Computed values

## La3VSb5 (P63/mcm)
r2SCAN results
remark: doubtful
D(E) averaged from about 0.4 eV below to about 0.4 eV above E$_F$: 0.471 states/eV per atom

## PdTa$_2$O$_6$ (P$\bar{4}$2$_1$m, tetragonal)
r2SCAN results
optical reflectance for 589 nm light: 25.34 %
refractive index at 589 nm: 2.903
absorption index k at 589 nm: 0.566
refractive index at 193 nm: 1.651
absorption index k at 193 nm: 1.200

## RbMnS$_2$ (I$\bar{4}$m2, tetragonal)
PBEsol results
remark: not the ground state
mean atomic volume: 23 Å³/atom

## MgZn$_7$S$_8$ (I$\bar{4}$2m, tetragonal)
PBE0-1/3 results
theoretical band gap: 4.8 eV

## C$_8$H$_7$BrSe$_2$ (P$\bar{1}$, triclinic)
HSE06+D3 results
theoretical band gap: 1.7 eV

## Zn$_5$In$_2$Se$_8$ (I$\bar{4}$m2, tetragonal)
PBEsol results
mean atomic volume: 24 Å³/atom

## La$_4$PdAg$_3$ (Pmm2, orthorhombic), (001)-plane biaxial strain: +0.75%
BLYP results
D(E) averaged from about 0.2 eV below to about 0.2 eV above E$_F$: 1.036 states/eV per atom

## ZrHf$_4$Co (P4/mmm, tetragonal), [001] axis strained by +2.4%, remaining dimensions unchanged
PBEsol results
theoretical band gap: 0.0 eV